HSE06@PBE run on GaAlO3 [R3c], (11-20) surface, 9.8 Å film finished: electron affinity = 4.4 eV
PBE run on Ru2Sc2Ca3SrO12 [R3] (remark: doubtful) finished: largest spin moment on one atom = 1.961 μB, energy of mixing from Sr2ScRuO6 and Ca2ScRuO6 in the R-3 structure = 4.449 meV/atom
PET-OMat-S (machine-learned potential) run on Sn2AuNi [P-3m1] finished: volume = 20 Å³ per atom
SevenNet-0 (machine-learned potential) run on BiSbSeTe2, neutral point defect Vac_Te (next to 2 Bi and 1 Sb) in a sheet, 20-site supercell, all Δμ = 0 relative to the elemental phases finished: formation energy = 1.0 eV
PBE run on MgZn5S6 [Cm] finished: lattice constant a = 14.36 Å, lattice constant b = 3.877 Å, lattice constant c = 9.243 Å
PBE run on Ge7C [C2/m], neutral point defect C_i, 32-atom supercell finished: density of states within about 0.4 eV of the Fermi level = 0.178 states/eV per atom
PBE+D3 run on (100) Mg3H2Cl4 surface [I4/mmm], film thickness 3.6 Å finished: electron affinity = 3.2 eV
PBEsol run on (111) Au3Cr surface [Pm-3m], film thickness 9.3 Å finished: mean distance to the nearest neighbour = 2.823 Å, distance between the film's outermost nuclei = 7.044 Å, shortest distance between two atoms = 2.819 Å
PBE run on SnZrGe2Si2N8 [Pm], B substituting for Ge (site 1 of 2), 1 in 6 finished: substitution energy = 0.9 eV
PET-MAD-S 1.6 (machine-learned potential) run on WTaTe4 [P-6m2], point defect Nb_W, site fraction 1/4 (remark: doubtful: it includes the strain energy of another functional's geometry) finished: substitution energy = -1.5 eV
PBEsol run on RuGe2, (111) slab, ca. 14 Å thick, outermost germanium exchanged for iridium finished: mean distance to the nearest neighbour = 2.478 Å, height between the outermost atoms = 10.78 Å, distance from a replaced site to the nearest atom of the rest of the film = 2.423 Å
PBEsol run on Pb3STe2 [I4/mmm] finished: bulk modulus = 48 GPa
rVV10 run on Ga2TeSe [R3m], free-standing 2D crystal, thickness of 2 layers (remark: doubtful) finished: electron affinity = 4.3 eV
PBE0 run on In5P3Sb2 [R3m] finished: calculated band gap = 0.4 eV
PBE run on CsTlClBr [P4mm], (110) surface, 3.4 Å film finished: electron affinity = 2.0 eV
PBEsol run on (100) Cu2Ni surface [Immm], film thickness 5.0 Å finished: work function = 4.6 eV